Q: What does r2SCAN give for gallium germanide (Ga5Ge2) in Aea2?
A: The mass per unit volume is 4.93 g cm⁻³, the decomposition energy (negative if stable) is 15 meV atom⁻¹ and the cohesive energy per atom is 3.12 eV per atom.

Task: estimate the r2SCAN result for lanthanum palladium vanadium oxide (LaPd2VO6) in P-1.
Answer: mass per unit volume 5.72 g cm⁻³, decomposition energy (negative if stable) 80 meV atom⁻¹ and cohesive energy per atom 5.51 eV per atom

Q: What does r2SCAN give for cobalt beryllium oxide (CoBe3O) in P-4m2?
A: The formation enthalpy is -1.27 eV per atom.

Q: What does r2SCAN give for intermetallic RhZn in Pm-3m?
A: The shear elastic modulus is 84 GPa and the elastic modulus (E) is 220 GPa.

Q: What does r2SCAN give for CaHg2F6 in P-31m?
A: The average volume per atom is 15.9 Å³ per atom.

Q: What does r2SCAN give for the (11-1) surface of Sr2DyOsO6 in C2/m (remark: 4f levels left out)?
A: The ionization potential (IP) is 2.91 eV.

Q: What does r²SCAN+rVV10 give for manganese arsenide (Mn7As3) in P4?
A: The site magnetic moment (max.) is 3.97 μ_B, the saturation magnetic polarisation J_s is 0.12 T and the magnitude of the spin polarisation of the Fermi-level density of states is 23 %.

Task: estimate the r2SCAN result for W2MnCoB2 in Pmn21 (remark: not an altermagnet).
Answer: transport spin polarization for the optimal current direction 0.00 %, maximum altermagnetic spin splitting 0.00 eV and average AM spin splitting 0.000 eV

Task: estimate the HSE06 result for Li3Mn4CuP4 in Pccm.
Answer: calculated direct band gap 1.12 eV

Q: What does r2SCAN give for Sr2ZnGeS5 in Pbca?
A: The average volume per atom is 23.6 Å³ per atom.

Q: What does r2SCAN give for barium strontium zirconium oxide (BaSrZrO4) in C2/m?
A: The average volume per atom is 16.1 Å³ per atom.

Q: What does r2SCAN give for tantalum vanadium nitride (Ta2VN5) in Cmcm?
A: The net spin moment is 0.00 μ_B/atom.

Q: What does r²SCAN+rVV10 give for titanium ruthenium phosphide (TiRu2P3) in Pnma (nonmagnetic calculation)?
A: The mass per unit volume is 6.79 g cm⁻³, the cohesive energy per atom is 5.63 eV per atom and the total DOS at the Fermi energy is 0.496 per eV per atom.

Task: estimate the r2SCAN result for intermetallic ScHfFe6 in P-6m2.
Answer: net spin moment 1.52 μ_B/atom

Task: estimate the r2SCAN result for the (110) surface of zirconium antimonide (Zr4Sb3) in I-43d.
Answer: E_vac − E_F 3.22 eV

Task: estimate the r2SCAN result for ZnPd2SiO5 in P2/m.
Answer: mass per unit volume 5.78 g cm⁻³, decomposition energy (negative if stable) 118 meV atom⁻¹, cohesive energy per atom 4.70 eV per atom and total DOS at the Fermi energy 0.05 per eV per atom

Q: What does r2SCAN give for the (100) surface of manganese aluminum carbide (Mn3AlC) in Pm-3m?
A: The surface energy γ is 1.67 J/m2.

Q: What does r2SCAN give for Ca2Gd2O5 in Cmcm?
A: The mass per unit volume is 6.10 g cm⁻³, the decomposition energy (negative if stable) is 57 meV atom⁻¹ and the cohesive energy per atom is 6.38 eV per atom.

Q: What does r²SCAN+rVV10 give for gold chromium tin telluride (AuCrSnTe5) in Pm?
A: The formation enthalpy is -0.22 eV per atom.

Q: What does r²SCAN+rVV10 give for Sn(NO3)2 in P2_13?
A: The average volume per atom is 13.0 Å³ per atom.

Q: What does r²SCAN+rVV10 give for Bi2CuInO6 in P2/c?
A: The average volume per atom is 13.7 Å³ per atom.

Q: What does r2SCAN give for barium fluorozirconate in Fm-3m?
A: The shear elastic modulus is 14 GPa and the elastic modulus (E) is 38 GPa.

Task: estimate the r2SCAN result for Cr3CP in Cmcm.
Answer: shear elastic modulus 111 GPa and elastic modulus (E) 262 GPa

Task: estimate the r²SCAN+rVV10 result for indium tin sulfide (In2Sn2S5) in C2/m.
Answer: average volume per atom 22.6 Å³ per atom